- amorphous In-Ga mixed oxide with a molar In-to-Ga ratio of 1:5, O atom (bonded to 1 In and 2 Ga; 3.30 Å from the defect) at interstitial H (charge -1; as H on metal; nearest metals In at 1.7 Å, Ga at 2.3 Å, Ga at 2.7 Å, Ga at 2.9 Å and Ga at 3.0 Å): r²SCAN (remark: not checked against measurements; a learned potential made the glass; usually not the lowest form at this charge; includes a lasting rearrangement of the glass; without the cell's charged background, about 0.2 eV higher per unit of positive charge; with the core hole its sign may differ) O 1s binding energy shift without final-state effects, relative to the O average in the defect-free film 0.40 eV, defect-induced initial-state shift in the O 1s binding energy of the same atom 0.03 eV